{"compound": "MgRhZn", "space_group": "P-62m", "method": "optB88-vdW", "remark": "doubtful: it includes the strain energy of another functional's geometry", "formation energy per atom [eV/atom]": -0.33}
{"compound": "cubic Ni2ZnSb", "space_group": "Fm-3m", "method": "BEEF-vdW", "wavenumber of the lowest-lying optical phonon at the Brillouin zone centre (negative if imaginary) [1/cm]": 113.2}